We ran ωB97M-V/SMD//B3LYP-D4 on the first transition state in the aqueous cleavage of the B-O bond of [B(OH)3-OH]⁻ by HF (3 further explicit waters, etchant at 1 mol/L, dissociative path; at this point: B-O breaks) and found that its B-O Wiberg bond order (bond to the leaving group) is 0.32, its intrinsic atomic orbital charge on the central B is 0.93 e and its intrinsic atomic orbital charge on the leaving O is -0.71 e.